First-principles data

Compound; Symmetry; System; Method; Result
TaCo4; I4/m; -; PET-OMat-S (machine-learned potential); volume 12.0 Å³ per atom
HfZrCoSi2; C2/m, no. 12; -; MACE-MPA-0 (machine-learned potential); "polycrystalline shear modulus in the Voigt-Reuss-Hill approximation 93.50 GPa; Young's modulus E in the Hill approximation 233.7 GPa; Poisson's ratio (Hill) 0.250; longitudinal wave velocity of the polycrystalline aggregate 5.872 km/s; polycrystalline shear wave velocity 3.390 km/s; Debye temperature from elastic wave velocities 447.4 K"
La3GeSe2; Immm, no. 71; -; DFT-HSE06; DOS within ~0.4 eV of E_F 0.289 states/eV per atom
Nb2MoRu; P4/mmm, no. 123; neutral molybdenum-site vacancy (VMo), 32-atom supercell; SOGGA; DOS within ~0.4 eV of E_F 0.598 states/eV per atom